Crystal, Symmetry, System, Theory, Volume [Å³ per atom]
AlCsSi, P63/mmc, -, vdW-DF, 34
ordered In0.25Ga0.25Al0.5P, Cm, -4.5% biaxial strain in the (001) plane, r²SCAN, 21